Calculated properties

At the r2SCAN meta-GGA level, the carbon interstitial (Cᵢ) in monoclinic hafnium oxide (P2₁/c, No. 14) (charge +4, atom: Hf with 7 O at 2.06 to 2.27 Å and 1 C at 2.66 Å, 2.7 Å from the defect) shows a Bader charge of Hf (ground state) of 2.64 e and a change in the Bader charge of Hf (from the perfect crystal) of -0.01 e.